DFT-LDA run on rhombohedral Ga3Pt3Sc (No. 148) (remark: doubtful: it includes the strain energy of another functional's geometry) finished: energy of formation = -0.8 eV/atom
GGA-PBEsol run on Mg2SiO4 (P-3m1), Ni substituting for Si, 1 in 6 finished: net spin moment of the cell = 4 μB, largest spin moment on one atom = 1.913 μB
PBEsol+SOC run on tetragonal Al3CoRu2 (No. 129), (100)-oriented surface, slab thickness = 4.1 Å finished: surface energy = 2.6 J/m2
SevenNet-l3i5 (machine-learned potential) run on tetragonal Al4NiCoRu2 (No. 139), (100)-oriented surface, slab thickness = 6.2 Å finished: surface energy = 1.9 J/m2
GGA-PBEsol run on cubic ZnHg2La (No. 225), point defect In_Zn, 1/8 substitution finished: density of states within about 0.4 eV of the Fermi level = 0.425 states/eV per atom
r2SCAN meta-GGA run on monoclinic Bi6Sn3Ce2La (No. 12) finished: volume = 29 Å³/atom
SG4 run on cubic AlIrRuZr (No. 216) finished: shear modulus (Hill average) = 119.1 GPa, Young's modulus (Hill average) = 303.8 GPa, elastic constant C11 = 387.1 GPa, elastic constant C12 = 144.3 GPa, elastic constant C44 = 117.7 GPa, Poisson's ratio (Hill average) = 0.275
GGA-PBEsol run on monoclinic CdK2SbH (No. 11), (010)-oriented surface, slab thickness = 9.6 Å finished: surface energy = 0.3 J/m2
rVV10 run on trigonal SnSrTeO6 (No. 149), (11-20)-oriented surface, slab thickness = 8.0 Å finished: ionization energy = 6.9 eV
r2SCAN meta-GGA run on monoclinic Zr5HfC4N2 (No. 12) finished: calculated band gap = 0.0 eV
PET-OMAD-S (machine-learned potential) run on La2AsSe (P4/mmm), neutral La vacancy (next to 2 As and 4 Se), 32-atom cell, from the pure elements finished: defect formation energy = 2.6 eV
GGA-PBEsol run on monoclinic Al3Zn6Sr3SiGe2 (No. 5) finished: energy of formation = -0.4 eV/atom
HSE06 hybrid DFT run on cubic NbFeSr2O6 (No. 225), point defect Zn_Fe, 1/4 substitution (remark: not the ground state; doubtful: it includes the strain energy of another functional's geometry) finished: substitution energy = 3.2 eV
r2SCAN meta-GGA run on monoclinic La6PSb5 (No. 12), (010)-oriented surface, slab thickness = 13.5 Å finished: surface energy = 1.0 J/m2
HSE06 hybrid DFT run on WTa2ZrC4, thin film exposing the (11-20) face, ~8 Å thick, outermost Ta replaced by Nb finished: work function = 3.7 eV
HSEsol+SOC run on tetragonal CuY2Ca (No. 123), (110)-oriented surface, slab thickness = 4.9 Å (remark: doubtful: it includes the strain energy of another functional's geometry) finished: surface energy = 0.8 J/m2
r²SCAN+rVV10 run on tetragonal NiCo3Fe3 (No. 107), (110)-oriented surface, slab thickness = 3.5 Å finished: net moment = 2.2 μB/atom
HSEsol run on tetragonal InAg8 (No. 139), (100)-oriented surface, slab thickness = 13.0 Å (remark: doubtful: it includes the strain energy of another functional's geometry) finished: surface energy = 1.1 J/m2
r²SCAN+D3(BJ) run on trigonal Ga2TeS (No. 164) finished: mean electron mass = 0.21 m_e
HSE06+D3(BJ) run on orthorhombic SnVMo2S8 (No. 44) finished: net moment = 0.1 μB/atom
GGA-PBEsol run on triclinic Ga2In2SrBa3O10 (No. 1) (remark: doubtful) finished: hole mass (harmonic mean over directions) = 0.706 m_e
GGA-PBEsol run on perovskite RuYO3, (001)-oriented surface, slab thickness = 5.1 Å finished: density of states within about 0.2 eV of the Fermi level = 0.642 states/eV per atom, spin polarisation near the Fermi level = 7.36 %, largest spin moment on one atom = 1.531 μB
r²SCAN+SOC run on D022 Al3Nb, point defect Sc_Al (site 2 of 2), 1/27 substitution finished: density of states within about 0.4 eV of the Fermi level = 0.199 states/eV per atom
r²SCAN+rVV10 run on tetragonal Ni2Nb (No. 139), (001)-oriented surface, slab thickness = 15.6 Å finished: calculated band gap = 0.0 eV